First-principles data

dried amorphous SiO2 surface with strained, exposed Si and a free OH density of 1.4 nm⁻², C atom (bonded to 3 H and C; one of 3 alike) of intact adsorbed NEt3, coverage 0.69 per nm²; PBEsol ΔSCF on r²SCAN+rVV10 geometries (remark: its lab check passed, but had no case like this; one small patch, and a learned potential made the glass; the surface is metastable, as it has a lower form); C 1s XPS peak position on a binding-energy scale zeroed at the adsorbate-free surface's vacuum level and calibrated with one measured line: 290.77 eV